Relaxed structures from a DFT study of the reaction N-H* + In(acac)3 → N-In(acac)2* + Hacac (first ligand exchange) on β-Si3N4(0001) with 6.0 NH2 and 6.0 NH per nm²

They can include metastable forms, forms that only their symmetry keeps from distorting, and reference structures, such as a clean host or a free molecule. Many lattices were held, and may come from another functional. Learned potentials proposed many of the starting structures, and made any amorphous part.

A slab (15 C, 66 H, 1 In, 69 N, 6 O and 45 Si atoms), relaxed in r2SCAN+rVV10 with the first 60 atoms held:
202
Lattice="13.1581 0 0 -6.5791 11.3953 0 0 0 27.5" pbc="T T F"
H 10.907 0.976 6
H 6.859 1.361 6
H 1.971 1.461 6
H 4.328 4.775 6
H 0.28 5.159 6
H 8.55 5.26 6
H -2.251 8.573 6
H 6.859 8.958 6
H 1.971 9.058 6
H 4.546 1.866 6.36
H -0.657 2.727 6.36
H 9.269 3.005 6.359
H -2.033 5.664 6.36
H 5.922 6.525 6.36
H 2.689 6.803 6.359
H 4.546 9.463 6.36
H -0.657 10.323 6.36
H -3.89 10.602 6.359
N 8.772 0 7.197
Si 10.487 0.212 7.197
Si 7.731 1.379 7.197
Si 1.52 2.207 7.197
N -0.203 2.392 7.197
N 4.609 2.426 7.197
N 8.752 2.779 7.197
N 2.193 3.798 7.197
Si 3.908 4.011 7.197
Si 1.152 5.177 7.197
Si 8.099 6.006 7.197
N -1.97 6.225 7.197
N 6.376 6.191 7.197
N 2.173 6.577 7.197
N -4.386 7.597 7.197
Si -2.672 7.809 7.197
Si 7.731 8.975 7.197
Si 1.52 9.804 7.197
N -0.203 9.989 7.197
N 4.609 10.023 7.197
N -4.406 10.375 7.197
N 4.386 0 8.649
N 10.985 1.02 8.649
N 1.97 1.372 8.649
N 6.783 1.406 8.649
Si 5.059 1.591 8.649
Si -1.152 2.42 8.649
Si 9.251 3.586 8.649
N -2.193 3.799 8.649
N 4.406 4.818 8.649
N 0.203 5.205 8.649
N 8.549 5.171 8.649
Si -1.52 5.389 8.649
Si 5.427 6.218 8.649
Si 2.672 7.384 8.649
N 4.386 7.597 8.649
N -2.173 8.617 8.649
N 1.97 8.969 8.649
N 6.782 9.003 8.649
Si 5.059 9.188 8.649
Si -1.152 10.017 8.649
Si -3.908 11.183 8.649
Si 10.493 0.201 10.106
Si 7.741 1.391 10.102
Si 1.502 2.209 10.1
N -0.224 2.387 10.099
N 4.623 2.416 10.093
N 8.764 2.792 10.093
N 2.191 3.799 10.126
Si 3.914 3.998 10.105
Si 1.159 5.186 10.098
Si 8.083 6.005 10.101
N -1.962 6.211 10.095
N 6.358 6.186 10.097
N 2.18 6.59 10.091
N 8.771 7.595 10.128
Si -2.667 7.796 10.098
Si 7.74 8.988 10.101
Si 1.506 9.806 10.099
N -0.217 9.986 10.094
N 4.615 10.007 10.102
N -4.398 10.389 10.09
N 2.194 11.393 10.13
Si 2.675 7.399 11.541
N -2.171 8.602 11.547
Si -1.172 10.008 11.547
Si -3.904 11.211 11.541
N 4.393 0.006 11.631
N 10.98 0.995 11.569
N 1.95 1.38 11.55
N 6.808 1.418 11.556
Si 5.091 1.588 11.55
Si -1.168 2.4 11.564
Si 9.25 3.601 11.556
N 4.403 4.794 11.565
N 0.218 5.227 11.554
N 8.528 5.174 11.557
Si -1.503 5.389 11.558
Si 5.412 6.194 11.558
N 4.388 7.592 11.643
N 1.943 8.969 11.562
N 6.8 9.017 11.557
Si 5.082 9.179 11.558
N -2.189 3.8 11.652
N -0.161 2.406 12.945
N 4.572 2.443 12.927
N 8.766 2.719 12.931
N 6.416 6.229 12.941
N -2.015 6.262 12.939
N 2.195 6.504 12.926
N -0.182 10.015 12.942
N 4.569 10.04 12.943
N -4.385 10.336 12.915
Si 10.477 0.214 13.042
Si 7.726 1.37 13.037
Si 1.536 2.201 13.02
Si 3.899 3.999 13.041
Si 1.147 5.141 13.012
Si 8.111 6.015 13.014
Si -2.688 7.835 13.012
Si 7.746 8.983 13.009
Si 1.503 9.828 13.003
N 2.19 3.792 13.165
N 8.768 7.6 13.169
N 2.187 11.38 13.193
H 4.197 1.809 13.631
H 9.506 2.689 13.633
H -0.506 3.07 13.639
H -2.439 5.627 13.617
H 2.94 6.523 13.618
H 6.042 6.872 13.639
H -3.637 10.293 13.608
H -0.539 10.67 13.637
H 4.535 9.448 13.769
H 1.522 7.876 14.14
N 2.105 1.381 14.426
N 6.762 1.366 14.434
N 0.147 5.113 14.412
N 8.671 5.179 14.423
N -2.287 8.76 14.415
N 1.828 8.816 14.433
N 10.898 1.085 14.465
H 8.362 4.222 14.548
N 4.438 4.668 14.532
H 5.432 4.873 14.515
H -0.507 5.879 14.514
N 6.821 8.988 14.457
H 1.772 0.444 14.607
H 11.874 1.29 14.627
H 6.062 2.07 14.601
H 2.836 8.681 14.608
H -1.307 8.919 14.6
H 6.27 9.8 14.696
H 3.985 5.481 14.938
H 6.963 0.768 15.222
H 10.438 0.721 15.294
H 2.132 1.948 15.263
H 0.63 4.928 15.284
H 8.579 5.705 15.283
H -2.71 8.384 15.256
H 7.332 8.666 15.268
O 4.213 7.789 15.432
H -2.452 11.174 15.684
H 6.424 6.444 15.824
H -2.371 5.864 16.183
C 4.95 7.877 16.435
O -0.058 10.539 16.392
H 4.779 1.209 16.465
O -0.428 7.703 16.555
In 1.38 8.943 16.593
C 4.431 0.188 16.652
C 5.881 6.72 16.731
O 3.085 10.222 16.681
H 5.279 5.851 17.013
C -2.084 6.168 17.198
C -0.65 6.619 17.18
O 2.272 7.069 17.228
C -1.019 10.765 17.204
H 3.576 0.228 17.328
C 5.011 8.983 17.335
H 3.18 4.555 17.377
C 4.153 10.069 17.389
H 6.587 6.934 17.535
H -2.723 7.009 17.484
C 1.708 6.044 17.724
H 11.061 0.742 17.771
C 0.326 5.812 17.781
H -2.255 5.326 17.869
H 5.813 8.968 18.065
C 2.649 4.987 18.234
H -0.008 4.897 18.255
C 4.442 11.201 18.336
C -1.064 10.338 18.538
O 1.052 9.253 18.717
H 2.136 4.189 18.77
H 3.4 5.449 18.878
H 5.376 11.07 18.883
H 3.61 11.293 19.041
H -1.943 10.609 19.109
C -0.043 9.659 19.221
C -0.212 9.375 20.688
H -0.195 8.292 20.84
H -1.136 9.785 21.094
H 0.642 9.785 21.232

A slab (15 C, 66 H, 1 In, 69 N, 6 O and 45 Si atoms), relaxed in r2SCAN+rVV10 with the first 60 atoms held:
202
Lattice="13.1581 0 0 -6.5791 11.3953 0 0 0 27.5" pbc="T T F"
H 10.907 0.976 6
H 6.859 1.361 6
H 1.971 1.461 6
H 4.328 4.775 6
H 0.28 5.159 6
H 8.55 5.26 6
H -2.251 8.573 6
H 6.859 8.958 6
H 1.971 9.058 6
H 4.546 1.866 6.36
H -0.657 2.727 6.36
H 9.269 3.005 6.359
H -2.033 5.664 6.36
H 5.922 6.525 6.36
H 2.689 6.803 6.359
H 4.546 9.463 6.36
H -0.657 10.323 6.36
H -3.89 10.602 6.359
N 8.772 0 7.197
Si 10.487 0.212 7.197
Si 7.731 1.379 7.197
Si 1.52 2.207 7.197
N -0.203 2.392 7.197
N 4.609 2.426 7.197
N 8.752 2.779 7.197
N 2.193 3.798 7.197
Si 3.908 4.011 7.197
Si 1.152 5.177 7.197
Si 8.099 6.006 7.197
N -1.97 6.225 7.197
N 6.376 6.191 7.197
N 2.173 6.577 7.197
N -4.386 7.597 7.197
Si -2.672 7.809 7.197
Si 7.731 8.975 7.197
Si 1.52 9.804 7.197
N -0.203 9.989 7.197
N 4.609 10.023 7.197
N -4.406 10.375 7.197
N 4.386 0 8.649
N 10.985 1.02 8.649
N 1.97 1.372 8.649
N 6.783 1.406 8.649
Si 5.059 1.591 8.649
Si -1.152 2.42 8.649
Si 9.251 3.586 8.649
N -2.193 3.799 8.649
N 4.406 4.818 8.649
N 0.203 5.205 8.649
N 8.549 5.171 8.649
Si -1.52 5.389 8.649
Si 5.427 6.218 8.649
Si 2.672 7.384 8.649
N 4.386 7.597 8.649
N -2.173 8.617 8.649
N 1.97 8.969 8.649
N 6.782 9.003 8.649
Si 5.059 9.188 8.649
Si -1.152 10.017 8.649
Si -3.908 11.183 8.649
Si 10.493 0.199 10.105
Si 7.74 1.388 10.105
Si 1.503 2.208 10.101
N -0.222 2.389 10.097
N 4.621 2.414 10.092
N 8.763 2.79 10.09
N 2.194 3.798 10.132
Si 3.917 3.997 10.105
Si 1.161 5.187 10.098
Si 8.083 6.006 10.1
N -1.962 6.212 10.093
N 6.357 6.188 10.099
N 2.182 6.589 10.09
N 8.769 7.597 10.132
Si -2.667 7.798 10.098
Si 7.736 8.989 10.101
Si 1.507 9.801 10.112
N -0.217 9.988 10.092
N 4.617 10.006 10.097
N -4.401 10.389 10.09
N 2.195 11.391 10.134
Si 5.09 1.585 11.548
Si 9.251 3.6 11.549
Si 2.667 7.403 11.544
N -2.168 8.603 11.547
Si -1.166 10.012 11.545
Si -3.905 11.205 11.543
N 4.388 0.005 11.627
N 10.989 0.991 11.566
N 1.944 1.373 11.553
N 6.806 1.423 11.56
Si -1.169 2.401 11.56
N -2.189 3.801 11.643
N 4.414 4.786 11.569
N 0.218 5.223 11.553
N 8.528 5.173 11.554
Si -1.503 5.387 11.553
Si 5.412 6.196 11.562
N 4.386 7.593 11.649
N 1.933 8.965 11.578
N 6.794 9.024 11.56
Si 5.072 9.182 11.559
N -0.164 2.413 12.941
N 4.555 2.432 12.926
N 8.771 2.717 12.919
N -2.017 6.257 12.934
N 2.21 6.478 12.913
N -0.178 10.045 12.934
N 4.544 10.033 12.946
N -4.378 10.324 12.921
Si 10.458 0.218 13.034
Si 7.731 1.369 13.043
Si 1.528 2.195 13.019
Si 3.892 3.992 13.035
Si 1.145 5.138 13.01
Si 8.119 6.009 13.013
N 6.419 6.231 12.951
Si -2.684 7.831 13.007
Si 7.742 8.976 13.009
Si 1.511 9.789 13.071
N 2.186 3.782 13.182
N -4.387 7.598 13.177
N 2.177 11.378 13.203
H 4.159 1.797 13.618
H 9.502 2.703 13.63
H -0.511 3.078 13.633
H -2.436 5.619 13.611
H 2.979 6.466 13.577
H 6.095 6.942 13.609
H 4.107 9.397 13.613
H -3.617 10.266 13.599
H -0.557 10.683 13.629
H 1.778 7.872 14.163
N 10.909 1.107 14.444
N 2.087 1.359 14.425
N 0.141 5.118 14.413
N 8.689 5.165 14.413
N -2.256 8.753 14.407
N 1.949 8.844 14.441
N 6.775 8.974 14.438
N 6.832 1.48 14.485
H 6.046 2.112 14.535
N 4.416 4.703 14.515
H 5.336 5.125 14.459
H -0.494 5.9 14.513
H -1.267 8.954 14.495
H 6.075 9.705 14.498
H 1.748 0.417 14.57
H 11.893 1.292 14.586
H 8.357 4.22 14.569
H 3.796 5.325 15.017
H 6.789 0.72 15.149
H 10.462 0.763 15.285
H 2.056 1.911 15.273
H 0.628 4.934 15.282
H 8.684 5.708 15.266
H -2.567 8.323 15.271
H 7.329 8.933 15.286
O 4.508 7.614 15.696
H 3.901 8.403 15.71
H -2.603 11.073 15.818
H 6.78 6.432 15.925
O -0.114 10.572 16.337
H 4.699 1.169 16.385
H -2.38 5.68 16.353
In 1.288 8.915 16.401
O -0.534 7.7 16.645
C 4.374 0.175 16.709
H 5.61 5.509 16.842
C 6.175 6.447 16.838
C 5.24 7.595 16.779
O 3.431 9.755 16.769
O 2.214 7.044 17.086
C -1.024 10.795 17.205
H 3.154 4.534 17.288
C -2.12 6.11 17.329
C -0.7 6.602 17.261
H 3.593 0.281 17.462
H -2.791 6.952 17.515
C 1.692 6.038 17.657
H 6.819 6.492 17.715
C 4.228 9.609 17.741
C 0.319 5.804 17.807
C 5.159 8.546 17.778
H -2.265 5.339 18.087
C 2.671 5.007 18.152
H 0.019 4.89 18.306
H 10.799 0.213 18.454
O 1.162 9.31 18.536
C -0.961 10.389 18.546
H 5.823 8.45 18.627
H 3.457 5.505 18.726
H 2.201 4.233 18.759
C 4.162 10.597 18.863
C 0.118 9.724 19.139
H -1.792 10.661 19.185
H 3.178 10.496 19.332
H 4.945 10.449 19.607
C 0.101 9.469 20.622
H 0.213 8.396 20.8
H -0.808 9.83 21.102
H 0.966 9.959 21.079

A slab (15 C, 66 H, 1 In, 69 N, 6 O and 45 Si atoms), relaxed in r2SCAN+rVV10 with the first 60 atoms held:
202
Lattice="13.1581 0 0 -6.5791 11.3953 0 0 0 27.5" pbc="T T F"
H 10.907 0.976 6
H 6.859 1.361 6
H 1.971 1.461 6
H 4.328 4.775 6
H 0.28 5.159 6
H 8.55 5.26 6
H -2.251 8.573 6
H 6.859 8.958 6
H 1.971 9.058 6
H 4.546 1.866 6.36
H -0.657 2.727 6.36
H 9.269 3.005 6.359
H -2.033 5.664 6.36
H 5.922 6.525 6.36
H 2.689 6.803 6.359
H 4.546 9.463 6.36
H -0.657 10.323 6.36
H -3.89 10.602 6.359
N 8.772 0 7.197
Si 10.487 0.212 7.197
Si 7.731 1.379 7.197
Si 1.52 2.207 7.197
N -0.203 2.392 7.197
N 4.609 2.426 7.197
N 8.752 2.779 7.197
N 2.193 3.798 7.197
Si 3.908 4.011 7.197
Si 1.152 5.177 7.197
Si 8.099 6.006 7.197
N -1.97 6.225 7.197
N 6.376 6.191 7.197
N 2.173 6.577 7.197
N -4.386 7.597 7.197
Si -2.672 7.809 7.197
Si 7.731 8.975 7.197
Si 1.52 9.804 7.197
N -0.203 9.989 7.197
N 4.609 10.023 7.197
N -4.406 10.375 7.197
N 4.386 0 8.649
N 10.985 1.02 8.649
N 1.97 1.372 8.649
N 6.783 1.406 8.649
Si 5.059 1.591 8.649
Si -1.152 2.42 8.649
Si 9.251 3.586 8.649
N -2.193 3.799 8.649
N 4.406 4.818 8.649
N 0.203 5.205 8.649
N 8.549 5.171 8.649
Si -1.52 5.389 8.649
Si 5.427 6.218 8.649
Si 2.672 7.384 8.649
N 4.386 7.597 8.649
N -2.173 8.617 8.649
N 1.97 8.969 8.649
N 6.782 9.003 8.649
Si 5.059 9.188 8.649
Si -1.152 10.017 8.649
Si -3.908 11.183 8.649
N 8.77 0.001 10.123
Si 10.49 0.206 10.101
Si 7.738 1.393 10.102
Si 1.505 2.206 10.103
N -0.219 2.391 10.094
N 4.616 2.41 10.094
N 8.761 2.793 10.093
N 2.192 3.797 10.13
Si 3.913 3.995 10.1
Si 1.158 5.187 10.102
Si 8.087 6.006 10.101
N -1.962 6.213 10.092
N 6.361 6.189 10.094
N 2.18 6.589 10.091
N -4.385 7.596 10.128
Si -2.664 7.798 10.101
Si 7.74 8.986 10.101
Si 1.505 9.808 10.093
N -0.22 9.987 10.099
N 4.614 10.011 10.1
N -4.399 10.39 10.096
Si 2.674 7.396 11.546
N 1.96 8.974 11.545
N 10.977 1.015 11.551
N 1.95 1.377 11.559
N 6.798 1.423 11.554
Si 5.08 1.588 11.558
Si -1.165 2.411 11.555
Si 9.248 3.599 11.557
N -2.193 3.801 11.643
N 4.407 4.801 11.551
N 0.214 5.222 11.556
N 8.53 5.172 11.554
Si -1.506 5.387 11.553
Si 5.417 6.199 11.553
N 4.391 7.593 11.648
N -2.171 8.599 11.555
N 6.798 9.005 11.556
Si 5.079 9.182 11.554
Si -1.164 10.002 11.564
Si -3.911 11.2 11.559
N 4.389 -0.001 11.655
N -0.159 2.43 12.937
N 4.558 2.459 12.931
N 8.756 2.729 12.939
N -2.02 6.25 12.934
N 6.421 6.206 12.937
N 2.187 6.519 12.932
N 4.571 10.066 12.924
N -4.41 10.326 12.942
Si 10.48 0.243 13.023
Si 7.715 1.376 13.032
Si 1.535 2.215 13.021
Si 3.893 4.026 13.016
Si 1.138 5.164 13.02
Si 8.116 5.998 13.019
Si -2.686 7.821 13.018
Si 7.732 8.956 13.014
Si 1.534 9.843 12.977
N -0.157 9.998 12.954
N 8.775 0.008 13.155
N 2.189 3.804 13.178
N 8.766 7.587 13.173
H 4.165 1.827 13.629
H 9.5 2.686 13.636
H -0.5 3.102 13.627
H -2.423 5.615 13.624
H 2.961 6.426 13.595
H 6.051 6.848 13.636
H -3.646 10.262 13.619
H -0.488 10.674 13.648
H 4.711 9.562 13.79
H 1.584 7.96 14.309
N 10.929 1.106 14.443
N 6.716 1.297 14.411
N 2.095 1.385 14.432
N 4.324 4.939 14.415
N 0.15 5.136 14.438
N 8.674 5.173 14.43
N -2.269 8.728 14.415
H 2.989 8.728 14.412
N 1.983 8.899 14.421
N 6.74 8.917 14.439
H 11.912 1.334 14.516
H -0.505 5.906 14.517
H 1.795 0.428 14.562
H 6.033 2.018 14.581
H 8.366 4.221 14.58
H 5.302 5.109 14.602
H -1.298 8.959 14.583
H 6.327 9.788 14.745
H 7.171 8.46 15.233
H 10.608 0.608 15.272
H 7.119 0.903 15.254
H 2.022 1.921 15.288
H 3.799 4.742 15.256
H 0.7 5.084 15.29
H 8.659 5.714 15.284
H -2.705 8.415 15.274
H -2.555 11.386 16.047
O 4.006 10.02 16.317
O -0.232 10.24 16.307
H 9.787 2.517 16.429
H 6.305 11.189 16.463
O 8.505 0.214 16.615
In 1.798 9.369 16.571
O 3.055 7.485 16.769
H 8.118 2.784 16.901
O 0.411 7.639 16.865
C -1.261 10.004 17.011
H -1.364 5.662 17.098
C 4.937 9.665 17.108
C -2.275 11.112 17.07
H 5.052 5.46 17.219
C 9.079 2.398 17.257
C 4.114 7.365 17.446
C 5.999 10.698 17.392
H 4.768 0.6 17.521
C -0.702 7.651 17.471
C 8.924 0.932 17.566
H -3.166 10.842 17.639
C 5.025 8.406 17.71
C -1.512 8.783 17.653
H 6.872 10.282 17.895
H 12.138 0.079 18.028
C 4.435 5.983 17.958
C -1.188 6.312 17.963
H 9.411 2.981 18.116
H 3.513 5.416 18.094
H -2.429 8.677 18.221
H 5.876 8.196 18.348
H -2.107 6.384 18.547
H -0.404 5.841 18.562
O 1.968 9.572 18.691
C 9.24 0.462 18.856
H 4.999 6.013 18.892
C 2.462 10.559 19.336
H 9.632 1.186 19.56
H 3.6 9.459 20.747
C 2.836 10.242 20.757
H 1.966 9.83 21.276
H 3.211 11.109 21.3

A slab (15 C, 66 H, 1 In, 69 N, 6 O and 45 Si atoms), relaxed in r2SCAN+rVV10 with the first 60 atoms held:
202
Lattice="13.1581 0 0 -6.5791 11.3953 0 0 0 27.5" pbc="T T F"
H 10.907 0.976 6
H 6.859 1.361 6
H 1.971 1.461 6
H 4.328 4.775 6
H 0.28 5.159 6
H 8.55 5.26 6
H -2.251 8.573 6
H 6.859 8.958 6
H 1.971 9.058 6
H 4.546 1.866 6.36
H -0.657 2.727 6.36
H 9.269 3.005 6.359
H -2.033 5.664 6.36
H 5.922 6.525 6.36
H 2.689 6.803 6.359
H 4.546 9.463 6.36
H -0.657 10.323 6.36
H -3.89 10.602 6.359
N 8.772 0 7.197
Si 10.487 0.212 7.197
Si 7.731 1.379 7.197
Si 1.52 2.207 7.197
N -0.203 2.392 7.197
N 4.609 2.426 7.197
N 8.752 2.779 7.197
N 2.193 3.798 7.197
Si 3.908 4.011 7.197
Si 1.152 5.177 7.197
Si 8.099 6.006 7.197
N -1.97 6.225 7.197
N 6.376 6.191 7.197
N 2.173 6.577 7.197
N -4.386 7.597 7.197
Si -2.672 7.809 7.197
Si 7.731 8.975 7.197
Si 1.52 9.804 7.197
N -0.203 9.989 7.197
N 4.609 10.023 7.197
N -4.406 10.375 7.197
N 4.386 0 8.649
N 10.985 1.02 8.649
N 1.97 1.372 8.649
N 6.783 1.406 8.649
Si 5.059 1.591 8.649
Si -1.152 2.42 8.649
Si 9.251 3.586 8.649
N -2.193 3.799 8.649
N 4.406 4.818 8.649
N 0.203 5.205 8.649
N 8.549 5.171 8.649
Si -1.52 5.389 8.649
Si 5.427 6.218 8.649
Si 2.672 7.384 8.649
N 4.386 7.597 8.649
N -2.173 8.617 8.649
N 1.97 8.969 8.649
N 6.782 9.003 8.649
Si 5.059 9.188 8.649
Si -1.152 10.017 8.649
Si -3.908 11.183 8.649
N 8.77 -0.001 10.124
Si 10.489 0.205 10.101
Si 7.738 1.392 10.102
Si 1.505 2.206 10.102
N -0.219 2.389 10.094
N 4.618 2.41 10.096
N 8.76 2.792 10.092
N 2.193 3.797 10.128
Si 3.914 3.995 10.1
Si 1.159 5.186 10.099
Si 8.087 6.007 10.1
N -1.961 6.214 10.093
N 6.361 6.189 10.094
N 2.181 6.59 10.092
N -4.385 7.597 10.127
Si -2.665 7.799 10.103
Si 7.74 8.986 10.1
Si 1.505 9.807 10.094
N -0.22 9.985 10.102
N 4.613 10.01 10.1
N -4.398 10.389 10.095
N 0.216 5.22 11.549
Si 2.671 7.396 11.549
N 1.96 8.976 11.549
N 10.975 1.013 11.55
N 1.952 1.375 11.555
N 6.799 1.419 11.556
Si 5.082 1.586 11.56
Si -1.166 2.41 11.554
Si 9.251 3.601 11.552
N -2.19 3.803 11.642
N 4.406 4.8 11.552
N 8.531 5.173 11.552
Si -1.503 5.389 11.554
Si 5.416 6.2 11.554
N -2.175 8.6 11.56
N 6.797 9.005 11.555
Si 5.079 9.182 11.554
Si -1.163 10 11.569
Si -3.909 11.199 11.557
N 4.389 7.594 11.651
N -2.189 11.393 11.656
N -0.161 2.42 12.935
N 4.567 2.457 12.934
N 8.761 2.731 12.932
N 6.419 6.202 12.939
N -2.012 6.255 12.935
N 2.182 6.516 12.935
N 4.581 10.071 12.927
N -4.41 10.327 12.94
Si 10.48 0.243 13.024
Si 7.719 1.379 13.031
Si 1.534 2.208 13.017
Si 3.895 4.02 13.014
Si 1.14 5.153 13.011
Si 8.116 5.998 13.016
Si -2.685 7.822 13.025
Si 7.732 8.957 13.012
Si 1.531 9.841 12.984
N -0.16 9.984 12.961
N 8.774 0.008 13.16
N 2.192 3.797 13.169
N 8.763 7.587 13.167
H 4.18 1.824 13.634
H 9.51 2.689 13.624
H -0.501 3.094 13.622
H -2.403 5.619 13.631
H 2.963 6.411 13.59
H 6.052 6.849 13.635
H -3.646 10.261 13.616
H -0.517 10.602 13.693
H 4.721 9.557 13.788
H 1.64 7.944 14.281
N 10.911 1.121 14.434
N 6.74 1.338 14.429
N 2.094 1.385 14.426
N 4.314 4.934 14.42
N 0.141 5.097 14.415
N 8.676 5.173 14.429
N -2.31 8.718 14.447
H 3.005 8.785 14.449
N 1.991 8.899 14.427
N 6.747 8.915 14.443
H -0.473 5.894 14.535
H 1.806 0.425 14.557
H 11.883 1.351 14.585
H 6.11 2.111 14.587
H 8.364 4.22 14.566
H 5.29 5.116 14.608
H -1.351 8.89 14.721
H 6.321 9.775 14.763
H 7.188 8.452 15.228
H 10.455 0.804 15.281
H 7.188 1.004 15.279
H 2.032 1.918 15.284
H 3.806 4.689 15.26
H 0.666 4.943 15.27
H 8.623 5.71 15.284
H -2.814 8.372 15.255
H 4.581 0.866 16.034
H -2.86 10.75 16.091
O -0.318 10.255 16.263
H -1.896 5.874 16.364
O 0.029 7.694 16.459
O 3.878 9.756 16.536
O 8.465 0.204 16.649
In 1.648 9.317 16.566
C 4.298 0.05 16.706
H 6.558 10.609 16.87
H 8.773 2.84 16.976
O 2.736 7.425 17.031
C -0.083 6.662 17.18
C -1.032 10.754 17.177
C -1.479 6.117 17.347
C 4.47 10.547 17.331
C 9.246 0.822 17.437
H 3.686 0.434 17.523
H 4.244 5.447 17.557
C 2.331 6.392 17.644
H 6.032 9.139 17.704
C 5.905 10.222 17.662
C 0.994 5.993 17.786
H -2.109 6.899 17.784
C 10.486 0.325 17.859
C 8.802 2.195 17.862
H -1.516 5.227 17.977
H 7.783 2.136 18.255
C 3.414 5.542 18.262
H 0.785 5.104 18.369
H 11.083 0.925 18.535
H 9.463 2.642 18.605
H 3.06 4.555 18.561
C -0.757 10.716 18.561
H 6.221 10.676 18.602
O 1.303 9.489 18.663
H 3.806 6.058 19.144
C 0.33 10.116 19.205
H -1.483 11.198 19.205
C 0.409 10.182 20.706
H 1.331 10.698 20.989
H 0.482 9.165 21.102
H -0.445 10.689 21.155

A slab (15 C, 66 H, 1 In, 69 N, 6 O and 45 Si atoms), relaxed in r2SCAN+rVV10 with the first 60 atoms held:
202
Lattice="13.1581 0 0 -6.5791 11.3953 0 0 0 27.5" pbc="T T F"
H 10.907 0.976 6
H 6.859 1.361 6
H 1.971 1.461 6
H 4.328 4.775 6
H 0.28 5.159 6
H 8.55 5.26 6
H -2.251 8.573 6
H 6.859 8.958 6
H 1.971 9.058 6
H 4.546 1.866 6.36
H -0.657 2.727 6.36
H 9.269 3.005 6.359
H -2.033 5.664 6.36
H 5.922 6.525 6.36
H 2.689 6.803 6.359
H 4.546 9.463 6.36
H -0.657 10.323 6.36
H -3.89 10.602 6.359
N 8.772 0 7.197
Si 10.487 0.212 7.197
Si 7.731 1.379 7.197
Si 1.52 2.207 7.197
N -0.203 2.392 7.197
N 4.609 2.426 7.197
N 8.752 2.779 7.197
N 2.193 3.798 7.197
Si 3.908 4.011 7.197
Si 1.152 5.177 7.197
Si 8.099 6.006 7.197
N -1.97 6.225 7.197
N 6.376 6.191 7.197
N 2.173 6.577 7.197
N -4.386 7.597 7.197
Si -2.672 7.809 7.197
Si 7.731 8.975 7.197
Si 1.52 9.804 7.197
N -0.203 9.989 7.197
N 4.609 10.023 7.197
N -4.406 10.375 7.197
N 4.386 0 8.649
N 10.985 1.02 8.649
N 1.97 1.372 8.649
N 6.783 1.406 8.649
Si 5.059 1.591 8.649
Si -1.152 2.42 8.649
Si 9.251 3.586 8.649
N -2.193 3.799 8.649
N 4.406 4.818 8.649
N 0.203 5.205 8.649
N 8.549 5.171 8.649
Si -1.52 5.389 8.649
Si 5.427 6.218 8.649
Si 2.672 7.384 8.649
N 4.386 7.597 8.649
N -2.173 8.617 8.649
N 1.97 8.969 8.649
N 6.782 9.003 8.649
Si 5.059 9.188 8.649
Si -1.152 10.017 8.649
Si -3.908 11.183 8.649
N 8.77 0 10.124
Si 10.49 0.205 10.101
Si 7.737 1.393 10.103
Si 1.506 2.206 10.103
N -0.219 2.391 10.094
N 4.617 2.41 10.095
N 8.76 2.793 10.093
N 2.192 3.797 10.13
Si 3.913 3.995 10.1
Si 1.158 5.186 10.101
Si 8.086 6.006 10.102
N -1.962 6.213 10.092
N 6.361 6.189 10.094
N 2.18 6.589 10.091
N -4.385 7.596 10.129
Si -2.664 7.798 10.1
Si 7.74 8.986 10.101
Si 1.505 9.808 10.093
N -0.22 9.986 10.099
N 4.614 10.011 10.099
N -4.398 10.39 10.096
N 10.976 1.016 11.55
Si 2.674 7.396 11.546
N 1.961 8.974 11.545
N 1.951 1.376 11.559
N 6.799 1.421 11.556
Si 5.081 1.588 11.56
Si -1.165 2.412 11.554
Si 9.247 3.599 11.557
N -2.193 3.801 11.643
N 4.406 4.801 11.551
N 0.213 5.222 11.555
N 8.529 5.172 11.554
Si -1.507 5.387 11.553
Si 5.417 6.199 11.554
N 4.391 7.594 11.649
N -2.17 8.599 11.555
N 6.798 9.006 11.555
Si 5.079 9.182 11.554
Si -1.163 10.002 11.564
Si -3.91 11.2 11.558
N 4.39 -0.001 11.656
N -0.159 2.43 12.936
N 4.563 2.46 12.933
N 8.756 2.729 12.939
N -2.02 6.249 12.934
N 6.42 6.205 12.938
N 2.186 6.518 12.931
N 4.574 10.069 12.924
N -4.408 10.324 12.941
Si 10.481 0.245 13.023
Si 7.716 1.376 13.034
Si 1.536 2.213 13.021
Si 3.894 4.026 13.017
Si 1.138 5.162 13.019
Si 8.115 5.997 13.02
Si -2.687 7.82 13.017
Si 7.732 8.955 13.013
Si 1.537 9.841 12.978
N -0.155 9.997 12.955
N 8.776 0.007 13.161
N 2.19 3.803 13.178
N 8.766 7.587 13.173
H 4.173 1.829 13.633
H 9.5 2.688 13.637
H -0.499 3.101 13.626
H -2.427 5.615 13.622
H 2.961 6.423 13.592
H 6.051 6.849 13.636
H -3.643 10.258 13.616
H -0.486 10.673 13.649
H 4.707 9.562 13.79
H 1.589 7.958 14.312
N 10.926 1.114 14.441
N 6.722 1.298 14.418
N 2.094 1.38 14.43
N 4.318 4.941 14.416
N 0.149 5.135 14.436
N 8.675 5.173 14.432
N -2.268 8.728 14.413
H 2.999 8.719 14.399
N 1.994 8.896 14.42
N 6.741 8.917 14.437
H 11.91 1.339 14.519
H -0.509 5.903 14.507
H 1.798 0.421 14.551
H 6.044 2.023 14.594
H 8.364 4.222 14.582
H 5.292 5.122 14.612
H -1.296 8.955 14.578
H 6.32 9.786 14.737
H 7.174 8.467 15.235
H 10.599 0.621 15.27
H 7.127 0.903 15.26
H 2.011 1.909 15.289
H 3.78 4.761 15.252
H 0.698 5.095 15.29
H 8.653 5.716 15.285
H -2.701 8.414 15.273
H -2.556 11.342 16.034
O 4.026 10.037 16.298
O -0.203 10.234 16.304
H 6.316 11.232 16.418
H 9.867 2.489 16.536
In 1.826 9.365 16.572
O 8.527 0.209 16.672
O 3.107 7.498 16.783
O 0.446 7.627 16.845
H 8.197 2.776 16.989
H -1.348 5.653 17.038
C -1.236 9.988 17
C 4.963 9.706 17.092
C -2.255 11.091 17.057
H 4.895 5.415 17.216
C 9.146 2.368 17.352
C -0.674 7.631 17.44
C 6.013 10.756 17.356
H 4.788 0.592 17.481
C 4.165 7.404 17.468
C 8.963 0.9 17.636
C -1.488 8.761 17.628
H -3.136 10.825 17.645
C 5.069 8.455 17.709
C -1.164 6.287 17.912
H 6.891 10.359 17.868
H 12.144 0.145 17.977
C 4.484 6.037 18.02
H 9.477 2.932 18.225
H -2.41 8.645 18.185
H 5.922 8.266 18.35
H 3.565 5.562 18.368
H -0.379 5.802 18.499
H -2.079 6.354 18.502
O 1.991 9.522 18.699
H 5.217 6.073 18.827
C 9.276 0.402 18.917
C 2.487 10.49 19.368
H 9.674 1.108 19.635
H 3.628 9.367 20.758
C 2.853 10.139 20.784
H 1.984 9.702 21.283
H 3.213 10.995 21.353
